First-principles data

* cubic CaSe(100)/L-Mg2NF(001) heterojunction: r²SCAN+rVV10 with HSE06 band edges valence band offset (CaSe relative to Mg2NF) 0.448 eV, conduction band offset (CaSe relative to Mg2NF) -0.379 eV
* I4/mcm Mo2B(101) on F-43m GaSb(110): r²SCAN+rVV10 with HSE06 band edges (remark: this method failed a lab check: a barrier's change between two metals on one substrate) φ_Bn 0.525 eV, φ_Bp 0.0894 eV
* Ca2HfGeO6 (Cmc2_1): r²SCAN+rVV10 work of adhesion to Al(001) (r2SCAN+rVV10) 0.85 J/m², excess energy per unit area of the interface with aluminum (001) at the r²SCAN+rVV10 level 1.38 J/m², W_ad/W_coh with Al(001) (r²SCAN+rVV10) 0.35
* P63/mmc BN(0001) on F-43m AlSb(111)A, fit 3: r²SCAN+rVV10 with HSE06 band edges valence band offset (BN relative to AlSb) -2.64 eV, conduction band offset (BN relative to AlSb) 1.32 eV
* Pt(001)/LaGaO3(120): r²SCAN+rVV10 equilibrium interface separation d_eq 1.85 Å
* cubic CoSi2(111)/fcc Au(111) stack: r²SCAN+rVV10 work of separation 2.55 J/m², shortest nearest-neighbor distance across the interface 2.39 Å, V_CPD -0.0978 eV
* cubic LiBr(100)/orthorhombic Bi2SiO5(100) heterojunction: r²SCAN+rVV10 with HSE06 band edges valence band offset (LiBr relative to Bi2SiO5) 0.740 eV, conduction band offset (LiBr relative to Bi2SiO5) 3.14 eV
* P42/mnm GeO2(100) on P21/c ZrO2(110): r²SCAN+rVV10 with HSE06 band edges valence band offset (GeO2 relative to ZrO2) -0.735 eV, conduction band offset (GeO2 relative to ZrO2) -2.19 eV
* Y5C2Te3 (P-6m2): r²SCAN+rVV10 volumetric mass density 6.01 g/cm^3, E_hull (compound itself excluded from the hull) 18 meV atom⁻¹, E_coh 5.66 eV atom⁻¹, total DOS at the Fermi energy 0.19 per eV per atom
* AlxGa1−xAs (x = 0.3125)/InxGa1−xP (x = 0.3125) heterojunction, pseudomorphic on GaAs(001): HSE06+SOC conduction band offset (In0.3125Ga0.6875P relative to Al0.3125Ga0.6875As) 0.00677 eV, valence band offset (Al0.3125Ga0.6875As relative to In0.3125Ga0.6875P) 0.235 eV, calculated energy gap of Al0.3125Ga0.6875As 1.72 eV, calculated energy gap of In0.3125Ga0.6875P 1.96 eV
* tetragonal ZnSiAs2(110)/cubic GaN(110) stack: r²SCAN+rVV10 work of separation 1.38 J/m², shortest nearest-neighbor distance across the interface 1.75 Å, dipole-induced potential shift at the interface 0.186 eV
* Fm-3m BaSe(100) on P-3m1 SrMg2Bi2(10-11): r²SCAN+rVV10 with HSE06 band edges valence band offset (BaSe relative to SrMg2Bi2) -2.27 eV, conduction band offset (BaSe relative to SrMg2Bi2) -0.165 eV